First-principles data

Formula & Space group & experiment & Method & Formation energy [eV/atom] \\
\hline
rocksalt yttrium nitride & - & formation enthalpy = -71.5 kcal/mol (fcc, 298 K) & HSEsol & -1.9 \\
ZnMn$_{2}$As$_{2}$ & P$\bar{3}$m1 & - & r2SCAN & -0.3 \\